Calculated properties

formula	system	theory	shortest bond from adsorbate Cl to surface Al [Å]
Cl2 adsorbed on bare NiAl(110)	coverage 1.08 per nm², reacted: split into 2 × Cl (on Al and Ni), 1 Cl-Cl bond opened	RPBE	2.39